Simulation summary

formula & system & theory & remark & initial-state Ga 1s core-level binding energy shift relative to the Ga average in the defect-free film [eV] & initial-state ΔBE(Ga 1s) vs. the same atom without the defect [eV] \\
\hline
amorphous InGaZnO4 & Ga atom (bonded to 4 O; 3.72 Å from the defect) at an O vacancy (charge 0; the missing O was bonded to 1 Ga and 3 Zn; nearest metals Ga at 1.5 Å, Zn at 1.5 Å, Zn at 2.6 Å, Zn at 2.7 Å and Ga at 3.6 Å) & r2SCAN & not checked against measurements; a learned potential made the glass; with the core hole its sign may differ & -0.12 & -0.02 \\